Simulation summary

Within r²SCAN, a Si dangling bond (backed by three O) with added Cl near the interface of SiO2 on Si(110) (4.3 Å into the a-SiO2 from interface 2) (remark: one site in one model; shallow levels aren't counted; a lower structure may be missing) is found to have a stable charge across the gap of Si of 0.00 e.